Within DFT (PBE), Sr2NbN3 (space group Cmc21) is found to have an enthalpy of formation of -1.08 eV/atom. Within r2SCAN meta-GGA, Cs2ZnF4 (space group Pnma) is found to have an atomic volume of 21.6 Å^3/atom. In2Pb4Sn (space group R-3m) was studied in DFT-LDA, where its atomic volume equals 27.6 Å^3/atom. Within r2SCAN+rVV10, Nb3V4Pd (space group Im-3m) is found to have a magnetization M of 0.00 μ_B/atom.